First-principles data

formula  symmetry  case  method  result
1T-TiSe2  -  -  DFT (LDA)  near-Fermi-level density of states (DOS, window half-width ≈ 0.4 eV) 0.357 states/eV per atom
BaPo  Fm-3m  (110) surface, 10.0 Å thick film  SCAN+rVV10  E_vac − E_CBM 2.43 eV
intermetallic Sc2NbPt9  P4/mmm  Hf substituting for Sc (Hf_Sc), substitution level 1/4  DFT-PBEsol  near-Fermi-level density of states (DOS, window half-width ≈ 0.4 eV) 0.329 states/eV per atom
TiCo2NiSi2 (titanium cobalt nickel silicide)  P2_1/m  (010) surface, 5.4 Å thick film  DFT-r2SCAN  mean nearest-neighbour (NN) spacing 2.286 Å; film thickness measured between the outermost atomic centers 3.829 Å; smallest interatomic separation 2.220 Å